Formula; Theory; Remark; Result
cubic TaN (100)/cubic ScAuSn (110) contact; r²SCAN+rVV10 with HSE06 band edges; this method failed a lab check: a barrier's change between two metals on one substrate; "electron injection barrier 0.407 eV; hole injection barrier -0.251 eV"
tetragonal In (101) deposited on tetragonal TaP (101), lattice match 4; r²SCAN+rVV10; -; "work of separation per unit area 1.89 J/m^2; shortest interatomic distance across the interface 2.83 angstrom; work function of In minus that of TaP -0.773 eV"